Computed values

When BiLa [P4/mmm, No. 123] is calculated with N12, the D(E) averaged from about 0.2 eV below to about 0.2 eV above E_F is 0.635 states/eV per atom, the shear modulus (VRH average) is 17.42 GPa, the VRH Young's modulus is 47.04 GPa, the elastic constant C11 is 98.96 GPa, the elastic constant C12 is 37.14 GPa and the elastic constant C13 is 27.36 GPa.
We ran r2SCAN meta-GGA on Al3Cu2Ir [P4/mmm, No. 123] and found that its D(E) averaged from about 0.2 eV below to about 0.2 eV above E_F is 0.298 states/eV per atom.
We ran HSE06 hybrid DFT on TiNi2Al [Fm-3m] and found that its D(E) averaged from about 0.2 eV below to about 0.2 eV above E_F is 0.621 states/eV per atom and its average electron speed at the Fermi level is 4.127 10⁵ m/s.
When MoPtSe3Te [Cm, No. 8] is calculated with r²SCAN+D3(BJ), the D(E) averaged from about 0.2 eV below to about 0.2 eV above E_F is 0.689 states/eV per atom.
We ran DFT-LDA on Sr4InSi3 [Pmm2] and found that its D(E) averaged from about 0.2 eV below to about 0.2 eV above E_F is 0.324 states/eV per atom.
We ran HSE12s on LuV2 [P6/mmm] and found that its D(E) averaged from about 0.2 eV below to about 0.2 eV above E_F is 0.564 states/eV per atom and its average electron speed at the Fermi level is 4.289 10⁵ m/s.
We ran r2SCAN meta-GGA on fluorite-type AmO2 ((001)-plane biaxial strain: +1.5%) (remark: doubtful) and found that its D(E) averaged from about 0.2 eV below to about 0.2 eV above E_F is 0.726 states/eV per atom, its average electron speed at the Fermi level is 2.397 10⁵ m/s and its spin polarization near the Fermi level is 100 %.
We ran DFT-LDA on AgSr5 [P4/mmm, No. 123] ((100)-plane biaxial strain: -1%) and found that its D(E) averaged from about 0.2 eV below to about 0.2 eV above E_F is 0.755 states/eV per atom, its E(ε) − E(0) is 1.395 meV/atom and its mean in-plane stress (negative in compression) is -0.581 GPa.
We ran DFT (PBEsol) on PbTaY [P4/nmm, No. 129] and found that its D(E) averaged from about 0.2 eV below to about 0.2 eV above E_F is 0.924 states/eV per atom, its elastic constant C11 is 112.4 GPa, its elastic constant C12 is 122.0 GPa, its elastic constant C13 is 64.90 GPa, its elastic constant C33 is 179.0 GPa and its elastic constant C44 is 44.48 GPa.
We ran DFT (PBEsol) on BaIrRhSn2 [I-4m2, No. 119] and found that its D(E) averaged from about 0.2 eV below to about 0.2 eV above E_F is 0.419 states/eV per atom, its shear modulus (VRH average) is 39.97 GPa, its VRH Young's modulus is 102.3 GPa, its elastic constant C11 is 136.2 GPa, its elastic constant C12 is 61.70 GPa and its elastic constant C13 is 56.20 GPa.
We ran r2SCAN meta-GGA on Fe3Mn3NiPt [P4mm, No. 99] and found that its D(E) averaged from about 0.2 eV below to about 0.2 eV above E_F is 0.586 states/eV per atom, its spin polarization near the Fermi level is -47.82 % and its highest spin moment of any atom is 3.769 Bohr magnetons.
We ran r²SCAN-L on PdNiCuSn [Pmmm] (+3.6% shear strain between [001] and [010]) and found that its D(E) averaged from about 0.2 eV below to about 0.2 eV above E_F is 0.448 states/eV per atom, its average electron speed at the Fermi level is 5.761 10⁵ m/s, its E(ε) − E(0) is 3.071 meV/atom and its shearing stress (τ) is 1.948 GPa.